DFT results

Task: estimate the HISS result for a two-dimensional structure of Sb3AsS6 (remark: doubtful).
Answer: ionization potential 6.0 eV

Q: What does HSE06 give for a (100) slab of trirutile zinc tantalate (film 4.7 angstroms in thickness)?
A: The ionization potential is 8.7 eV.

Q: What does PBEsol give for a (10-10) slab of rhombohedral SnCoF6 (space group R-3, no. 148) (film 6.0 angstroms in thickness)?
A: The ionization potential is 6.9 eV.

Q: What does TASK give for a (11-20) slab of hexagonal Au2Sr2PAs (space group P-6m2, no. 187) (film 8.8 angstroms in thickness)?
A: The ionization potential is 3.4 eV.

Task: estimate the HSEsol result for a (10-10) slab of trigonal SnSc2MgO6 (space group P-3m1, no. 164) (film 5.8 angstroms in thickness).
Answer: ionization potential 6.4 eV

Task: estimate the HSE06 result for a thin (100)-oriented layer of TlHF2 (thickness ≈ 9 Å, indices referred to the ordered cell).
Answer: ionization potential 7.5 eV

Q: What does HSE06 give for a (010) slab of monoclinic cadmium metastannate (space group P21/m, no. 11) (film 11.4 angstroms in thickness)?
A: The ionization potential is 6.7 eV.

Q: What does HSE06 give for a (100) slab of monoclinic IrSiTe (space group P21/c, no. 14) (film 5.8 angstroms in thickness)?
A: The ionization potential is 5.7 eV.

Task: estimate the TM result for a two-dimensional structure of monoclinic Sn3HfS4Se4 (space group Cm, no. 8) (thickness of 2 layers).
Answer: ionization potential 6.3 eV

Q: What does r²SCAN+D3(BJ) give for a (010) slab of monoclinic NbRhO4 (space group P2/c, no. 13) (film 5.7 angstroms in thickness)?
A: The ionization potential is 7.0 eV.

Q: What does PBEsol give for a (010) slab of fergusonite lutetium niobate (space group C2/c, no. 15) (film 10.8 angstroms in thickness)?
A: The ionization potential is 7.2 eV.

Task: estimate the HISS result for a two-dimensional structure of monoclinic ZrHfSe3Te (space group C2/m, no. 12) (thickness of 3 layers).
Answer: ionization potential 5.9 eV

Q: What does HSE06 give for a (100) slab of triclinic BaSiTe3 (space group P-1, no. 2) (film 11.3 angstroms in thickness)?
A: The ionization potential is 5.2 eV.

Q: What does HSE06 give for a (001) slab of tetragonal In8Mg (space group I4/mmm, no. 139) (film 7.3 angstroms in thickness)?
A: The ionization potential is 4.1 eV.

Task: estimate the HISS result for a two-dimensional structure of tungsten difluoride dioxide.
Answer: ionization potential 11.3 eV

Task: estimate the PBEsol result for a sheet of Sr2CaI6.
Answer: ionization potential 6.8 eV

Task: estimate the r²SCAN+rVV10 result for a (001) slab of orthorhombic Hf2MgO5 (space group Cmcm, no. 63) (film 5.2 angstroms in thickness).
Answer: ionization potential 5.7 eV

Q: What does r2SCAN give for a two-dimensional structure of Hf3SSe2Te3?
A: The ionization potential is 4.9 eV.

Q: What does HISS give for a (11-20) slab of rhombohedral CuO2Br (space group R-3m, no. 166) (film 6.3 angstroms in thickness) (remark: doubtful)?
A: The ionization potential is 6.7 eV.

Q: What does PBEsol give for a (010) slab of monoclinic CuAuF6 (space group P21/c, no. 14) (film 5.5 angstroms in thickness)?
A: The ionization potential is 8.6 eV.

Task: estimate the mBEEF result for the (010) surface of MgZn4Se4Te (space group Cm) (8.2 Å film).
Answer: ionization potential 6.2 eV

Q: What does HSE06 give for a (010) slab of orthorhombic Al3BP3As (space group Pmm2, no. 25) (film 9.3 angstroms in thickness)?
A: The ionization potential is 5.4 eV.

Q: What does PBEsol give for the (110) surface of CaYAuSn (space group F-43m) (5.2 Å film)?
A: The ionization potential is 3.4 eV.

Q: What does LDA give for a (11-20) slab of trigonal PbLiRbCl6 (space group P312, no. 149) (film 6.6 angstroms in thickness)?
A: The ionization potential is 7.3 eV.